{"compound": "4H-SiC", "space_group": "P63mc", "system": "Al on Si's site next to Mg on Si's site, 4H polytype, charge -1, spin 1, on the hexagonal site of Si and the quasi-cubic site of Si, about Cs symmetry", "method": "PBEsol on HSE06 geometries", "remark": "such values missed their lab check; not corrected for spin contamination", "spin-spin contribution to the zero-field splitting D [MHz]": 1410, "magnitude of the zero-field splitting parameter E (spin-spin contribution only) [MHz]": 248}
{"compound": "monoclinic HfO2", "space_group": "#14", "system": "complex of carbon replacing oxygen and calcium replacing hafnium, q = 0, S = 1, 3-coordinate O site, mean O–Hf distance 2.08 Å, near-C1 symmetry", "method": "DD-PBE0 on HSE06 geometries", "remark": "such values missed their lab check; not corrected for spin contamination", "spin-spin contribution to the zero-field splitting D [MHz]": 16991, "magnitude of the zero-field splitting parameter E (spin-spin contribution only) [MHz]": 161}
{"compound": "alpha-Al2O3", "space_group": "R-3c", "system": "C on O's site next to Y on Al's site, charge 0, spin 1, about C1 symmetry", "method": "r2SCAN on HSE06 geometries", "remark": "such values missed their lab check; not corrected for spin contamination; values under 150 MHz may be the supercell's", "spin-spin contribution to the zero-field splitting D [MHz]": 22369, "magnitude of the zero-field splitting parameter E (spin-spin contribution only) [MHz]": 128}
{"compound": "MgO", "system": "complex of lithium replacing magnesium and nitrogen replacing oxygen, charge 0, S = 1, approximately C2v symmetry", "method": "r2SCAN on HSE06 geometries", "remark": "such values missed their lab check; not corrected for spin contamination", "spin-spin contribution to the zero-field splitting D [MHz]": 37814, "magnitude of the zero-field splitting parameter E (spin-spin contribution only) [MHz]": 214}
{"compound": "GaP", "system": "complex of a gallium-site vacancy and an interstitial hydrogen atom, charge state 0, S = 1, approximately C_3v symmetry", "method": "HSE", "remark": "such values missed their lab check; not corrected for spin contamination", "spin-spin contribution to the zero-field splitting D [MHz]": 707, "magnitude of the zero-field splitting parameter E (spin-spin contribution only) [MHz]": 0.00}